formula	space group	system	theory	CH3 adsorption energy (HSE06+D4) [eV]
Y3Mg2Pd3	P63/mcm	(0001) surface	the study of adsorption in HSE06+D4 (starting from r²SCAN's structures)	-0.19